Computed values

crystal	space group	system	method	theoretical band-gap energy [eV]	measured
ZrO2	C2/m, No. 12	(010) facet, slab thickness = 11.8 Å	HISS+SOC	6.24	bulk ZrO2 (phase not stated): band gap = 5.8 eV (indirect)